TeO2(100) slab (Fdd2, no. 43), 9.7 Å thick by DFT-HSE06 → specific surface energy 0.57 J/m²
MnFeAs(10-10) slab (P-62m, no. 189), 16.1 Å thick by DFT-PBEsol → specific surface energy 1.89 J/m²